Boltzmann equation in the hybrid HSE06 predicts that ScTeS [Cmcm, orthorhombic] (temperature: 300) has an average phonon linewidth as a percentage of frequency at 300 K from a BTE calculation at the HSE06 level of 1.72 % and a relative weight of the Wigner coherence term in κ$_{lat}$ at 300 K (BTE with the HSE06 hybrid functional) of 1.43 %.

Boltzmann equation in the hybrid HSE06 predicts that Hg$_3$SeS$_2$ [Cc, monoclinic] (temperature: 300) has an average phonon linewidth as a percentage of frequency at 300 K from a BTE calculation at the HSE06 level of 6.89 %.

Boltzmann equation in the hybrid HSE06 predicts that 3R-CuYO$_2$ (temperature: 300) has an average phonon linewidth as a percentage of frequency at 300 K from a BTE calculation at the HSE06 level of 1.54 % and a relative weight of the Wigner coherence term in κ$_{lat}$ at 300 K (BTE with the HSE06 hybrid functional) of 0.45 %.

Boltzmann equation in the hybrid HSE06 gives cubic RbNiF3 [Pm-3m] (temperature: 300, grain: 20) an average phonon linewidth as a percentage of frequency at 300 K from a BTE calculation at the HSE06 level of 2.98 % and a relative weight of the Wigner coherence term in κ$_{lat}$ at 300 K (BTE with the HSE06 hybrid functional) of 5.66 %.

Boltzmann equation in the hybrid HSE06 predicts that CuNaK$_2$F$_6$ [Fm$\bar{3}$m, cubic] (temperature: 300) has an average phonon linewidth as a percentage of frequency at 300 K from a BTE calculation at the HSE06 level of 23.07 %.

Boltzmann equation in the hybrid HSE06 predicts that NiO [Fm$\bar{3}$m, cubic] (temperature: 300) has an average phonon linewidth as a percentage of frequency at 300 K from a BTE calculation at the HSE06 level of 1.52 % and a relative weight of the Wigner coherence term in κ$_{lat}$ at 300 K (BTE with the HSE06 hybrid functional) of 0.38 %.

Boltzmann equation in the hybrid HSE06 gives SnK$_2$Se$_3$ [P$\bar{1}$, triclinic] an average phonon linewidth as a percentage of frequency at 300 K from a BTE calculation at the HSE06 level of 8.24 %.

Boltzmann equation in the hybrid HSE06 predicts that Cu2BeGeTe4 [I-42m] (temperature: 300) has an average phonon linewidth as a percentage of frequency at 300 K from a BTE calculation at the HSE06 level of 1.02 % and a relative weight of the Wigner coherence term in κ$_{lat}$ at 300 K (BTE with the HSE06 hybrid functional) of 0.80 %.

Boltzmann equation in the hybrid HSE06 predicts that Y2ZrO5 [P21/c] (temperature: 300, grain: 20) has an average phonon linewidth as a percentage of frequency at 300 K from a BTE calculation at the HSE06 level of 8.54 %.

Boltzmann equation in the hybrid HSE06 predicts that In2Te [P-3m1] has an average phonon linewidth as a percentage of frequency at 300 K from a BTE calculation at the HSE06 level of 9.05 %.

Boltzmann equation in the hybrid HSE06 predicts that zircon-type VGdO$_4$ (temperature: 300, grain: 20) has an average phonon linewidth as a percentage of frequency at 300 K from a BTE calculation at the HSE06 level of 1.92 % and a relative weight of the Wigner coherence term in κ$_{lat}$ at 300 K (BTE with the HSE06 hybrid functional) of 4.92 %.

Boltzmann equation in the hybrid HSE06 gives spinel Ni$_2$GeO$_4$ (temperature: 300) an average phonon linewidth as a percentage of frequency at 300 K from a BTE calculation at the HSE06 level of 1.07 % and a relative weight of the Wigner coherence term in κ$_{lat}$ at 300 K (BTE with the HSE06 hybrid functional) of 1.78 %.

Boltzmann equation in the hybrid HSE06 predicts that BiMn2O6 [P-31m] (temperature: 300) has an average phonon linewidth as a percentage of frequency at 300 K from a BTE calculation at the HSE06 level of 0.93 % and a relative weight of the Wigner coherence term in κ$_{lat}$ at 300 K (BTE with the HSE06 hybrid functional) of 5.21 %.

Boltzmann equation in the hybrid HSE06 gives NaSrTa2O6F [Imma] an average phonon linewidth as a percentage of frequency at 300 K from a BTE calculation at the HSE06 level of 10.43 %.

Boltzmann equation in the hybrid HSE06 predicts that Mg3IrO6 [R-3] (temperature: 300) has an average phonon linewidth as a percentage of frequency at 300 K from a BTE calculation at the HSE06 level of 3.16 % and a relative weight of the Wigner coherence term in κ$_{lat}$ at 300 K (BTE with the HSE06 hybrid functional) of 15.37 %.

Boltzmann equation in the hybrid HSE06 gives IrMnO$_4$ [I4$_1$md, tetragonal] (temperature: 300) an average phonon linewidth as a percentage of frequency at 300 K from a BTE calculation at the HSE06 level of 0.49 %.

Boltzmann equation in the hybrid HSE06 predicts that zinc-blende HgTe (temperature: 300) has an average phonon linewidth as a percentage of frequency at 300 K from a BTE calculation at the HSE06 level of 4.89 % and a relative weight of the Wigner coherence term in κ$_{lat}$ at 300 K (BTE with the HSE06 hybrid functional) of 3.01 %.

Boltzmann equation in the hybrid HSE06 predicts that CoAgF$_6$ [P$\bar{1}$, triclinic] (temperature: 300) has an average phonon linewidth as a percentage of frequency at 300 K from a BTE calculation at the HSE06 level of 4.72 % and a relative weight of the Wigner coherence term in κ$_{lat}$ at 300 K (BTE with the HSE06 hybrid functional) of 11.79 %.

Boltzmann equation in the hybrid HSE06 gives BeZnPb2As4 [I-4] (temperature: 300) an average phonon linewidth as a percentage of frequency at 300 K from a BTE calculation at the HSE06 level of 0.59 %.

Boltzmann equation in the hybrid HSE06 predicts that Y2HfO5 [Pnma] has an average phonon linewidth as a percentage of frequency at 300 K from a BTE calculation at the HSE06 level of 9.21 %.

Boltzmann equation in the hybrid HSE06 predicts that VTi$_2$O$_5$ [C2/c, monoclinic] (temperature: 300) has an average phonon linewidth as a percentage of frequency at 300 K from a BTE calculation at the HSE06 level of 2.15 % and a relative weight of the Wigner coherence term in κ$_{lat}$ at 300 K (BTE with the HSE06 hybrid functional) of 7.08 %.

Boltzmann equation in the hybrid HSE06 predicts that MnCuRbS$_2$ [Cmme, orthorhombic] (temperature: 300) has an average phonon linewidth as a percentage of frequency at 300 K from a BTE calculation at the HSE06 level of 9.15 %.

Boltzmann equation in the hybrid HSE06 predicts that Ti$_3$MnSr$_4$O$_{12}$ [R$\bar{3}$m, rhombohedral] (temperature: 300, grain: 50) has an average phonon linewidth as a percentage of frequency at 300 K from a BTE calculation at the HSE06 level of 3.84 %.

Boltzmann equation in the hybrid HSE06 predicts that Ag3MgF6 [P21/c] (temperature: 300) has an average phonon linewidth as a percentage of frequency at 300 K from a BTE calculation at the HSE06 level of 11.36 %.